Simulation summary

Q: What does GGA-PBE give for Cd$_{3}$ZnS$_{2}$Te$_{2}$ (Pm, #6)?
A: The E$_{f}$ is -0.48 eV atom⁻¹.